- SnAg₂GeS₄ [#31]: r2SCAN density-of-states mass of conduction electrons 1.5 m_e, effective density of states in the conduction band at room temperature 4.5e+19 per cm³, energy separation between the two lowest conduction bands 0.05 eV, mh* 0.52 m_e, effective hole mass for density of states calculations 2.2 m_e, effective density of states in the valence band at room temperature 8e+19 per cm³
- Pt₄Pd₂V [#12]: r2SCAN shortest Pd–Pt distance 2.70 Å, shortest V–Pt distance 2.72 Å